Computed values

MACE-MPA-0 (machine-learned potential) predicts that ordered Ge0.5Si0.5O2 (space group P321) (P321 configuration, 62% heteroatomic pairs) has a formation energy of -2.4 eV atom⁻¹.